* GaAlP2 [C2], In substituting for Ga (site 3 of 3), 1 in 9: r2SCAN meta-GGA unit-cell parameter a 5.494 Å, b-axis length 16.45 Å, c 5.492 Å, doped-site bond distance d_avg, averaged over the 4 nearest neighbours 2.509 Å, volume change per atom 1.337 %
* La₆CN₂O₃ [C2/m]: MACE-MPA-0 (machine-learned potential) Hill-averaged shear modulus G_H 61.24 GPa, Hill-averaged Young's modulus 155.1 GPa, ν_H 0.266
* Ir7Pt [Fm-3m], neutral Ir-on-Pt antisite, 32-atom cell, Ir-rich: r2SCAN meta-GGA formation enthalpy -0.18 eV
* AgSn₂Bi [P2₁/m]: PET-OMAD-S (machine-learned potential) (remark: without LO-TO splitting) top zone-centre optical mode 124 cm-1